Computed values

| formula | symmetry | method | result |
|---|---|---|---|
| Rb2KNiF6 | I4/mmm | r2SCAN+U | nearest-neighbour Ni–F distance 1.78 Å; nearest-neighbour K–F distance 2.49 Å; nearest-neighbour Rb–F distance 3.08 Å |
| Ba4Y2Cu5FeO14 | Cmmm | r2SCAN+U | nearest-neighbour Fe–O distance 1.82 Å; nearest-neighbour Cu–O distance 1.85 Å; nearest-neighbour Y–O distance 2.39 Å; nearest-neighbour Ba–O distance 2.74 Å |
| Sr8Ge3N4 | Cc | r2SCAN+rVV10 | nearest-neighbour Ge–N distance 1.85 Å; nearest-neighbour Sr–N distance 2.38 Å; nearest-neighbour Sr–Ge distance 2.90 Å |
| Sr3Ca4Ag | P4/mmm | r²SCAN | nearest-neighbour Ca–Ag distance 3.26 Å; shortest Ca–Ca distance 3.44 Å; shortest Sr–Sr distance 3.92 Å |